DFT results

LiBiS2 (R-3m), -1.5% biaxial strain in the (0001) plane by GW (G0W0 from PBE) => theoretical VBM–CBM gap 2.07 eV